{"formula": "zirconium interstitial in amorphous Ti₃₇Al₂₇C₃₆", "case": "relaxed from the largest voids, mean over sites", "xc": "DFT (r2SCAN)", "remark": "this method missed its lab check; a learned potential made the glass; the glass settled further at some sites; single hops understate the barrier to diffusion", "barrier of the easiest single hop [eV]": 1.51, "solution energy at the easiest hop's saddle (against bulk Zr) [eV]": 0.63}
{"formula": "h-BN", "sg": "P63/mmc", "case": "interstitial Co, with the pure elements as reservoirs", "xc": "rev-vdW-DF2 with HSE06 band edges", "remark": "a lower state may be missing; not checked against measurements", "formation energy with Fermi level in mid gap [eV]": 3.39, "most stable charge with Fermi level in mid gap [e]": 1}
{"formula": "bimolecular oxidative-addition reaction between Co(CH₂CHCH₂)(CO)₂(g) and NH₃(g) producing CoH(CH₂CHCH₂)(NH₂)(CO)₂(g)", "xc": "PBE0-D3(BJ)//ωB97X-D3(BJ)", "remark": "the same calculation in ωB97M-V missed its lab check on transition metals' reaction enthalpies; a species has a lower, rearranged form", "reaction enthalpy at 298 K [kJ/mol]": 122.5}
{"formula": "a-InGaZnO (In:Ga:Zn = 10:1:1)", "case": "O atom (bonded to 3 In at 2.07 to 2.09 Å), defect-free, quenched sample 2", "xc": "r2SCAN with semicore states", "remark": "such values missed their lab check; a learned potential made the glass", "quadrupole coupling C_Q of ¹⁷O [MHz]": 5.16}
{"formula": "CH₃CH₂NHCH₃ on Ni-terminated δ-Ni₂Si(100), axes b < a < c", "xc": "detailed balance with unit sticking on optB88-vdW//rev-vdW-DF2", "remark": "the same calculation in rev-vdW-DF2 missed its lab check on binding energies", "log10 of the desorption rate constant in s⁻¹ (200 °C)": 1.1, "log10 of the desorption rate constant in s⁻¹ (300 °C)": 3.8, "log10 of the desorption rate constant in s⁻¹ (400 °C)": 5.7}
{"formula": "the aqueous cleavage of the Si-O bond of Si(CH3)2(OH)-OH (a cluster model of a low-k organosilicate) by HF with H3O⁺", "case": "3 further explicit waters, etchant at 1 mol/L, its parts already together, direct path with no adduct", "xc": "ωB97M-V/SMD//B3LYP-D4", "remark": "this method missed its lab check", "electronic energy of the reactant complex relative to the separated reactants [kJ/mol]": -46.1, "electronic energy of the transition state relative to the separated reactants (Si-F forms, Si-O breaks and 3 H transfers) [kJ/mol]": -5.3, "electronic energy of the product complex relative to the separated reactants [kJ/mol]": -77.2}
{"formula": "rutile tin dioxide", "case": "Al_{Sn}, charge -1", "xc": "DFT (r2SCAN)", "Bader charge of O (mean over 6 atoms 2.0 Å from the defect's centre) [e]": -1.36, "Bader charge of Sn (mean over 2 atoms 3.1 Å from the defect's centre) [e]": 2.56, "Bader charge of O (mean over 4 atoms 3.6 Å from the defect's centre) [e]": -1.29, "Bader charge of Sn (mean over 3 atoms 3.7 Å from the defect's centre) [e]": 2.56}
{"formula": "the gas-phase dissociative electron attachment e⁻ + ZnMe(SiCl3) → ZnMe + SiCl3⁻", "xc": "ωB97M-V//ωB97X-D3(BJ)", "remark": "not checked against measurements", "thermochemical threshold energy at 0 K [eV]": 0.13}